First-principles data

1. Fe₇Ni₂ [P3̄m1]: PBEsol+DMFT largest persistent d-electron local moment in the paramagnet 1.990 μ_B, maximum equal-time d-shell moment 2.455 μ_B
2. TiMn₂Fe₅ [I4/mmm]: PBEsol+DMFT largest persistent d-electron local moment in the paramagnet 2.978 μ_B, maximum equal-time d-shell moment 3.321 μ_B
3. SrNiSe3 [P63mc]: PBEsol+DMFT largest persistent d-electron local moment in the paramagnet 0.133 μ_B, maximum equal-time d-shell moment 0.977 μ_B, ratio of the quasiparticle effective mass to the band mass 1.129
4. Hf₂NbSe₂Te₄ [P3m1]: PBEsol+DMFT largest persistent d-electron local moment in the paramagnet 0.281 μ_B, maximum equal-time d-shell moment 1.786 μ_B, ratio of the quasiparticle effective mass to the band mass 1.131
5. Sn2MnSe3S3 [Cm], +1.5% biaxial strain in the (001) plane, other dimensions held: PBEsol+DMFT largest persistent d-electron local moment in the paramagnet 3.445 μ_B, maximum equal-time d-shell moment 3.647 μ_B
6. ordered FeSn₀.₅Si₀.₅ [P4/mmm]: PBEsol+DMFT largest persistent d-electron local moment in the paramagnet 0.212 μ_B, maximum equal-time d-shell moment 1.660 μ_B, ratio of the quasiparticle effective mass to the band mass 1.400
7. LiMgFeO3 [Imm2], -1.5% uniaxial strain along [001]: PBEsol+DMFT largest persistent d-electron local moment in the paramagnet 4.700 μ_B, maximum equal-time d-shell moment 4.726 μ_B
8. Al₂Co₅Ni [I4/mmm]: PBEsol+DMFT largest persistent d-electron local moment in the paramagnet 0.619 μ_B, maximum equal-time d-shell moment 1.518 μ_B, ratio of the quasiparticle effective mass to the band mass 1.986